When Heusler Rh2CuSn (Fm-3m) is calculated with PBEsol, the N(E) within ~0.2 eV of EF is 0.386 states/eV per atom and the avg. Fermi velocity vF is 5.192 10⁵ m/s.
We ran PBE on CsCl-type AlRu and found that its N(E) within ~0.2 eV of EF is 0.814 states/eV per atom and its avg. Fermi velocity vF is 5.436 10⁵ m/s.